First-principles data

Within rev-vdW-DF2, NbAlF3 (Pm-3m) is found to have a computed band-gap energy of 0.00 eV.

ZrPt2S2Se4 (Cm) was studied in TASK, where its hole effective mass mh* harmonically averaged over directions equals 1.272 m_e.

Within HSE12s, Hf4TiMo (Amm2) (under 2 GPa pressure) is found to have a density of states within about 0.2 eV of the Fermi energy of 0.787 states/eV per atom.

Ag9Au (Pmmm) was studied in rev-vdW-DF2 (remark: doubtful: the k-mesh, or the interpolation on it, may be too coarse), where its density of states within about 0.2 eV of the Fermi energy equals 0.263 states/eV per atom.